Simulation summary

- (110) surface of ZnF2, ligand transfer F* + NbCl5 → Cl* + NbFCl4, which hands Cl to a top Zn atom (originally bonded to 5 F), surface area of 1.65 nm² per cell: r2SCAN+rVV10 (remark: the saddle may be that of another motion) r(Cl-Zn) at the TS, bond formed 2.40 Å, r(Nb-F) at the TS, bond formed 1.96 Å, Nb-Cl separation at the saddle point (bond broken in the reaction) 3.60 Å, lower bound on the magnitude of the transition-state imaginary frequency 30 1/cm